Calculated properties

Within r2SCAN+SOC, a (100)-oriented surface of AgBa$_{2}$Sr [Pnma, no. 62] (4.2 Å film) (remark: doubtful: it includes the strain energy of another functional's geometry) is found to have a surface energy per unit area of 0.42 J m-2.

Within HSE12s, a (0001)-oriented surface of CoPd [R-3m, no. 166] (8.4 Å film) (remark: doubtful: it includes the strain energy of another functional's geometry) is found to have a surface energy per unit area of 0.67 J m-2.

Within r2SCAN+SOC, a (010)-oriented surface of As$_{5}$BGa$_{2}$In$_{2}$ [Cm, no. 8] (4.0 Å film) (remark: doubtful: it includes the strain energy of another functional's geometry) is found to have a surface energy per unit area of 0.43 J m-2.

Within HISS, a (001)-oriented surface of Ir$_{2}$Ni$_{8}$Zn [C2/m, no. 12] (10.9 Å film) (remark: doubtful: it includes the strain energy of another functional's geometry) is found to have a surface energy per unit area of -0.46 J m-2.

Within r2SCAN+rVV10, a (101)-oriented surface of AlPb$_{2}$Zr$_{5}$ [I4/mcm, no. 140] (9.9 Å film) (remark: doubtful: it includes the strain energy of another functional's geometry) is found to have a surface energy per unit area of 1.80 J m-2.

Within HSEsol, a (10-10)-oriented surface of GaOSc$_{3}$ [P6$_{3}$/mmc, no. 194] (21.0 Å film) (remark: doubtful: it includes the strain energy of another functional's geometry) is found to have a surface energy per unit area of 1.39 J m-2.

The (110) surface of Sc3Co2Pd [P4/mmm] (6.7 Å film) was studied in SevenNet-0 (machine-learned potential), where its surface energy per unit area equals 1.32 J m-2.

Within DFT (r2SCAN), a (100)-oriented surface of As$_{3}$BGa$_{2}$ [I-4m2, no. 119] (3.8 Å film) is found to have a surface energy per unit area of 0.57 J m-2.

Within PET-OMat-S (machine-learned potential), a (001)-oriented surface of NTi$_{2}$Zn [Cmcm, no. 63] (8.3 Å film) is found to have a surface energy per unit area of 1.66 J m-2.

Within HISS+SOC, a (110)-oriented surface of IrPtSi [F-43m, no. 216] (8.0 Å film) (remark: doubtful: it includes the strain energy of another functional's geometry) is found to have a surface energy per unit area of 2.40 J m-2.

A (010)-oriented surface of AlGa$_{3}$Pt$_{2}$Sc$_{2}$ [Cm, no. 8] (8.4 Å film) was studied in r2SCAN+SOC (remark: doubtful: it includes the strain energy of another functional's geometry), where its surface energy per unit area equals 1.67 J m-2.

The (100) surface of FeRh2Sn [I4/mmm] (4.1 Å film) was studied in SevenNet-0 (machine-learned potential), where its surface energy per unit area equals 1.35 J m-2.